Simulation summary

orthorhombic BaS3Sr2 [Immm] / revPBE0 / computed band gap 4.1 eV